With HSE06 on r²SCAN geometries, we obtain for a Zn atom (bonded to 4 O; 3.54 Å from the defect) at an O vacancy (charge +2; the missing O was bonded to 3 Ga; nearest metals Ga at 1.7 Å, Ga at 2.1 Å, Ga at 2.7 Å, Ga at 2.7 Å and In at 3.3 Å) in amorphous InGaZnO4 (cooled at 3 K/ps) (remark: such values missed their lab check; a learned potential made the glass; includes a lasting rearrangement of the glass) a quadrupole coupling C_Q of ⁶⁷Zn of -13.8 MHz.